First-principles data

1. amorphous Ga-Zn oxide (Ga:Zn = 1:1), O atom (bonded to 2 Ga and 1 Zn; 2.13 Å from the defect) at an O vacancy holding two H (charge +2; as one H on metal and a hydroxyl; the missing O was bonded to 2 Ga and 2 Zn; nearest metals Ga at 1.8 Å, Zn at 2.6 Å, Zn at 2.9 Å, Ga at 3.0 Å and Zn at 3.1 Å): HSE06 on r²SCAN geometries (remark: such values missed their lab check; a learned potential made the glass) ¹⁷O quadrupolar coupling constant C_Q 4.22 MHz
2. gas-phase dissociation SiH2(iBu) → SiH(iBu) + H: B2GP-PLYP-D3(BJ)//ωB97X-D3(BJ) (remark: not checked against measurements) bond dissociation energy at 0 K 2.87 eV
3. reaction Nb(OH)3⁺(g) → Nb(OH)2⁺(g) + OH(g): ωB97M-V//ωB97X-D3(BJ) (remark: not checked against measurements) dissociation energy (T = 0 K) 5.15 eV
4. product complex of the gas-phase ligand exchange Rh(acac)3 + AlH3 → RhH(acac)2 + AlH2(acac), singlet; acac: acetylacetonate: r²SCAN-D4//ωB97X-D3(BJ) (remark: not checked against measurements) H − H(separated reactants) at 298 K -216.7 kJ mol⁻¹
5. W2C [P-31m, trigonal], ruthenium diffusion by exchange with a vacancy, on the W sublattice, in a pair with one W vacancy: HSE06 on r²SCAN geometries (remark: not checked against measurements; a hybrid on so coarse a k-mesh is unreliable in a metal; activation energies built on it missed their lab check) activation energy for migration in the [001] direction 3.18 eV
6. gaseous Hf(NMe2)(OMe), name: (dimethylamido)(methoxo)hafnium: ωB97M-V//ωB97X-D3(BJ) ΔE for cation relaxation from the neutral equilibrium structure -0.35 eV
7. zinc-blende AlP [F-43m, cubic], substitutional beryllium on the aluminum site (Be_Al), charge state -1, free-carrier scattering neglected, defect concentration 1 × 10²⁰ cm⁻³: PBEsol (partly with r²SCAN force constants) + T-matrix and Boltzmann transport (remark: the same calculation in r2SCAN missed its lab check on dopants that give free carriers) mean rate of pure mass-difference scattering of phonons by defects at 1 THz 0.018 ns⁻¹, mean rate of pure mass-difference scattering of phonons by defects at 1.5 THz 0.098 ns⁻¹, mean rate of pure mass-difference scattering of phonons by defects at 2 THz 0.35 ns⁻¹, mean rate of pure mass-difference scattering of phonons by defects at 3 THz 3.0 ns⁻¹, mean rate of pure mass-difference scattering of phonons by defects at 4 THz 15 ns⁻¹, mean rate of pure mass-difference scattering of phonons by defects at 6 THz 59 ns⁻¹
8. IrClF5···BCl2F product complex formed by gas-phase ligand exchange between IrF6 and BCl3, quartet spin state: ωB97M-V//ωB97X-D3(BJ) (remark: not checked against measurements; strong spin-orbit coupling is left out) H − H(separated reactants) at 298 K -119.6 kJ mol⁻¹